DFT results

Within HSE06, F at an interstitial site paired with a single vacancy (Fᵢ–V_Si) in c-Si is found to have a (+/0) CTL above the VBM of 0.37 eV, a (+/0) CTL below the CBM of 0.77 eV, a (0/-) CTL above the VBM of 0.94 eV and a (0/-) CTL below the CBM of 0.21 eV.